{"compound": "otherwise H-covered cubic SiC(001)-2×1 (3C polytype)", "system": "reaction SiH2(g) + CH3* → CH2(SiH3)* (insertion in a surface bond) at a surface Si atom, H bonded to a neighbouring Si, A = 1.52 nm² per cell", "method": "r2SCAN+rVV10", "remark": "not checked against measurements; a structure isn't fully relaxed", "adsorption energy before reaction (negative if bound) [eV]": -0.39, "reaction energy from separated reactants to product [eV]": -2.76}
{"compound": "clean AlSb (110)", "system": "reaction Zn(C2H5)2(g) → ZnC2H5* + C2H5* (dissociative adsorption; ZnC2H5 goes to the Sb atom and C2H5 to the Al atom) at two bonded surface atoms (bare Al and bare Sb), 1.61 nm² surface cell", "method": "r2SCAN+rVV10", "remark": "not checked against measurements", "adsorption energy before reaction (negative if bound) [eV]": -1.31, "reaction energy from separated reactants to product [eV]": -1.62}
{"compound": "bare Ir(111) surface", "system": "reaction RuO4 → RuO3* + O* (dissociative adsorption), 1.02 nm² surface cell", "method": "RPBE//r2SCAN+rVV10", "remark": "not checked against measurements", "adsorption energy before reaction (negative if bound) [eV]": -1.27, "reaction energy from separated reactants to product [eV]": -1.26, "energy change from the separated reactants to the product, at the best site located [eV]": -1.82}
{"compound": "β-Si3N4(0001) with NH2 at 6.0 × 10¹⁴ cm⁻² and NH at 6.0 × 10¹⁴ cm⁻²", "system": "reaction Ta-N-H* + AlCl3 → Ta-N-AlCl2* + HCl (next cycle's ligand exchange; following N-H* + TaCl5 → N-TaCl4* + HCl and then N-TaCl4* + NH3 → N-TaCl3(NH2)* + HCl and then N-TaCl3(NH2)* + NH3 → N-TaCl2(NH2)2* + HCl and then N-TaCl2(NH2)2* + NH3 → N-TaCl(NH2)3* + HCl and then N-TaCl(NH2)3* + NH3 → N-Ta(NH2)4* + HCl; the grafted Ta is bonded to one NH of the surface), 1.50 nm² supercell", "method": "rev-vdW-DF2//r2SCAN+rVV10", "remark": "not checked against measurements", "reactant adsorption energy (negative if bound) [eV]": -2.57, "E(separated products) − E(separated reactants) [eV]": -0.61, "final-state energy with the by-product desorbed, referenced to the isolated reactants (best site found) [eV]": -1.15, "energy change on going from infinitely separated reactants to surface-bound products, before any desorb [eV]": -2.38, "desorption energy of the gaseous byproduct [eV]": 1.77}
{"compound": "hydroxyl-terminated β-Ga2O3(010), 5.8 terminal OH and 5.8 bridging OH per nm²", "system": "reaction O-H* + ZrCp(NMe2)3 → O-Zr(C5H5)(NMe2)2* + HNMe2 (first ligand exchange), 1.37 nm² surface cell", "method": "ωB97M-V//r2SCAN+rVV10", "remark": "not checked against measurements", "adsorption energy before reaction (negative if bound) [eV]": -1.27, "energy of reaction between isolated reactants and isolated products [eV]": -1.53, "best-site reaction energy including product desorption, from separated reactants to separated products (best of the sites found) [eV]": -2.25, "reaction energy excluding product desorption (separated reactants to adsorbed products) [eV]": -1.77, "desorption energy E_des (gaseous product) [eV]": 0.24}
{"compound": "clean InAs(001) β2(2×4)", "system": "reaction H2S(g) → SH* + H* (dissociative adsorption) at the two atoms of one dimer (bare As and bare As), topmost dimer, cell area 2.96 nm²", "method": "rev-vdW-DF2//r2SCAN+rVV10", "remark": "not checked against measurements", "adsorption energy before reaction (negative if bound) [eV]": -0.56, "reaction energy from separated reactants to product [eV]": 0.16}
{"compound": "diamond (111) face with all other surface sites capped by H atoms", "system": "reaction PH3(g) → PH2* + H* (dissociative adsorption) at two neighbouring top atoms (bare C and bare C), 0.88 nm² surface cell", "method": "ωB97M-V//r2SCAN+rVV10", "remark": "not checked against measurements; a structure isn't fully relaxed; its electronic state is in doubt", "adsorption energy before reaction (negative if bound) [eV]": -0.32, "reaction energy from separated reactants to product [eV]": -3.83}
{"compound": "O-terminated TiN(111) (O in all next-layer N positions) with H on one O in three", "system": "reaction O-H* + SiH3(NiPr2) → O-SiH3* + HNiPr2 (first ligand exchange), 0.93 nm² surface cell", "method": "rev-vdW-DF2//r2SCAN+rVV10", "remark": "not checked against measurements", "adsorption energy before reaction (negative if bound) [eV]": -0.87, "energy of reaction between isolated reactants and isolated products [eV]": -0.63, "best-site reaction energy including product desorption, from separated reactants to separated products (best of the sites found) [eV]": -0.74, "reaction energy excluding product desorption (separated reactants to adsorbed products) [eV]": -1.14, "desorption energy E_des (gaseous product) [eV]": 0.51}
{"compound": "clean AlN(11-20)", "system": "reaction AlCl3(g) → AlCl2* + Cl* (dissociative adsorption; AlCl2 goes to the N atom and Cl to the Al atom) at two bonded surface atoms (bare Al and bare N), 1.07 nm² cell", "method": "RPBE//r2SCAN+rVV10", "remark": "not checked against measurements", "reactant adsorption energy (negative if bound) [eV]": -2.36, "reaction energy ΔE (separated reactants → product) [eV]": -1.10}
{"compound": "bare wurtzite ZnO(10-10)", "system": "reaction ZnEt2 → ZnEt* + Et* (dissociative adsorption), 1.34 nm² cell", "method": "rev-vdW-DF2//r2SCAN+rVV10", "remark": "not checked against measurements", "adsorption energy before reaction (negative if bound) [eV]": -1.35, "reaction energy from separated reactants to product [eV]": -1.39, "energy change from the separated reactants to the product, at the best site located [eV]": -1.48}
{"compound": "F/SiO2(0001) (α-quartz, F coverage 9.7 nm⁻²)", "system": "etch step (*O)SiF3 + H(g) → *O• + SiHF3(g) (H• breaking the last Si-O back bond, from the Si side; once the site has reacted with 1 HF), 1.44 nm² surface cell", "method": "RPBE//r2SCAN+rVV10", "remark": "not checked against measurements", "reactant adsorption energy (negative if bound) [eV]": 0.03, "E(separated products) − E(separated reactants) [eV]": 0.99, "final-state energy relative to the separated reactants (products still adsorbed) [eV]": 1.17, "desorption energy E_des of the volatile product [eV]": -0.18}
{"compound": "5-fold site on the ScF3(100) surface", "system": "ligand transfer F* + TiCl4 → Cl* + TiFCl3, which hands Cl to a top Sc atom (originally bonded to 5 F; already with 1 Cl in place of as many F), 1.62 nm² surface cell", "method": "ωB97M-V//r2SCAN+rVV10", "remark": "not checked against measurements", "adsorption energy before reaction (negative if bound) [eV]": -1.26}
{"compound": "hydroxylated m-ZrO2(-111) (2.3 terminal OH, 2.3 bridging OH and 2.3 H2O nm⁻²)", "system": "reaction O-H* + AlCl3 → O-AlCl2* + HCl (first ligand exchange), 1.33 nm² supercell", "method": "r2SCAN+rVV10", "remark": "not checked against measurements; includes a rearrangement of the surface", "reactant adsorption energy (negative if bound) [eV]": -3.46}
{"compound": "(2×1)-reconstructed Si(100) surface with each dimer atom capped by a single I", "system": "etch step (*Si)2(*SiI)SiI + Cl2(g) → (*Si)2SiICl + *SiICl (Cl2 breaking the Si-Si dimer bond), 1.18 nm² surface cell", "method": "rev-vdW-DF2//r2SCAN+rVV10", "remark": "not checked against measurements; includes the strain of a crowded layer", "reactant adsorption energy (negative if bound) [eV]": -0.27, "product energy relative to the separated reactants [eV]": 0.11, "relative energy of the product at the best site found (separated reactants as zero) [eV]": -0.44}
{"compound": "(2×1)-reconstructed Ge(100) surface with each dimer atom capped by a single H", "system": "etch step (*Ge)2(*GeH)GeH + H2O(g) → (*Ge)2GeH(OH) + *GeH2 (H2O breaking the Ge-Ge dimer bond), 1.28 nm² surface cell", "method": "r2SCAN+rVV10", "remark": "not checked against measurements", "reactant adsorption energy (negative if bound) [eV]": -0.26}
{"compound": "GaP (110) surface, no adsorbates", "system": "etch step *Ga + *PH2 + HBr(g) → *Ga-Br + PH3(g) (HBr turning PH2 into PH3; once the site has reacted with 2 HBr), 1.25 nm² surface cell", "method": "HSE06-D3(BJ)//r2SCAN+rVV10", "remark": "not checked against measurements", "adsorption energy before reaction (negative if bound) [eV]": -0.60, "E_rxn, isolated reactants to isolated products [eV]": 0.71, "energy of the separated products relative to the separated reactants, at the most favourable site found [eV]": -0.78, "E(adsorbed products) − E(separated reactants) [eV]": -0.50}